Crystal; System; Method; Remark; Result
(001) CuCl2 surface; top Cu atom (originally bonded to 4 Cl) carrying 1 N2H4, 1.67 nm² cell; r2SCAN+rVV10; "a lower magnetic state may exist; a state may be metastable"; "Bader charge q of the copper atom 0.98 e; total net charge on the ligands (Bader) 0.31 e; outward displacement of the Cu atom 1.43 angstrom; smallest bond length linking the copper atom to the surface 2.29 angstrom; Nb(Cu–surface), remaining 4"
gaseous BeH2; name: beryllium dihydride; ωB97M-V without VV10//ωB97X-D3(BJ); not checked against measurements; electronic contribution to the mean static polarizability 3.03 Å^3